Simulation summary

Formula & Space group & System & Method & Remark & Result \\
\hline
CrGa$_4$(310) surface & Im$\bar{3}$m & treated as non-magnetic & r2SCAN & - & surface energy 1.7 J/m2 \\
orthorhombic CaMoO$_3$ & - & - & PBEsol+DMFT at 600 K & - & share of one kind of magnetic ion in the states at the poorer edge of the gap by DMFT 0.00 % \\
Cl$_6$NbV & P$\bar{3}$1m & - & r2SCAN+U+rVV10 & the magnetic order is undecided & largest atomic moment 2.30 μB; magnetisation 0.12 T; lead of parallel spins over the best other order 0.0 meV per magnetic atom \\
Al$_2$InP$_3$ & Cc & - & DD-RSH-CAM with spin-orbit coupling & - & theoretical excess of the least direct gap over the band gap by DD-RSH-CAM 0.21 eV \\
cubic K3Sb & Fm-3m & - & r2SCAN+rVV10 & - & magnetic moment 0.0 μB/atom \\
HfO$_4$V & P2/c & - & r2SCAN & - & formation energy -3.2 eV/atom \\
HfMoP(10$\bar{1}$0) surface & P$\bar{6}$2m & - & r2SCAN+rVV10 & - & surface energy 2.7 J/m2 \\
MgNi$_4$O$_8$ & R$\bar{3}$m & - & r2SCAN+U & - & gain of a spin spiral over the lowest collinear order 0.4 meV per magnetic atom \\
AlFe$_8$Sc$_3$ & R3m & - & r2SCAN & - & volume 14 Å³/atom \\
Li$_6$O$_7$Zr$_2$ & C2/c & - & r2SCAN & - & shear modulus 71 GPa; Young's modulus 178 GPa \\
Na2CrF4 & P21/c & (10-2) surface & r2SCAN & - & surface energy 0.3 J/m2 \\
CMo$_2$PuSi$_2$ & P4/mmm & - & r2SCAN & - & density 8.92 g/cm³; energy above competing phases -15 meV/atom; cohesive energy 5.70 eV/atom; states at Fermi level 0.33 per eV per atom \\